Computed values

* amorphous phase of InGaZnO₄ (270 K/ps quench), O atom (bonded to 1 In, 1 Ga and 1 Zn; 3.56 Å from the defect) at an O vacancy (charge 0; the missing O was bonded to 2 In, 1 Ga and 1 Zn; nearest metals Ga at 1.5 Å, Zn at 2.2 Å, In at 2.3 Å, In at 2.8 Å and Ga at 3.3 Å): HSE06 on r2SCAN geometries (remark: such values missed their lab check; a learned potential made the glass) C_Q(¹⁷O) 5.24 MHz